- MnNi3Ge2 [P21/m], (201) surface: r2SCAN specific surface energy 1.37 J/m^2
- Fe5SiB2 [I4/mcm], (213) surface: r2SCAN specific surface energy 2.39 J/m^2
- Cu4Al(211) [No. 198]: r2SCAN specific surface energy 1.75 J/m^2
- BaCu2Ge(001) [No. 59]: r2SCAN specific surface energy 0.74 J/m^2
- CuCdGaS3 [Cm], (51-2) surface: r2SCAN specific surface energy 0.50 J/m^2
- TiW7(113) [No. 123]: r2SCAN specific surface energy 3.68 J/m^2
- luzonite-type Ga3AlAs4(310): r2SCAN (remark: perhaps lowered by a distortion) specific surface energy 0.98 J/m^2
- MgZnSe2 [I-42d], (110) surface: r2SCAN specific surface energy 0.48 J/m^2
- Cd2GeSiAs4(102) [No. 82]: r2SCAN+rVV10 specific surface energy 0.76 J/m^2
- CuGe2As3(100) [No. 9]: r2SCAN+rVV10 specific surface energy 0.89 J/m^2
- Aurivillius-phase SrBi2Nb2O9(100) [No. 36]: r2SCAN specific surface energy 0.79 J/m^2
- Cu3FeS4(114) [No. 121]: r2SCAN specific surface energy 0.64 J/m^2
- In2SbP(211) [No. 122]: r2SCAN+rVV10 specific surface energy 0.74 J/m^2
- TlLaF4(102) [No. 123]: r2SCAN specific surface energy 0.29 J/m^2
- ZrCuSiP(111) [No. 129]: r2SCAN specific surface energy 1.63 J/m^2
- TbCr2Si2C(103) [No. 123]: r2SCAN specific surface energy 1.83 J/m^2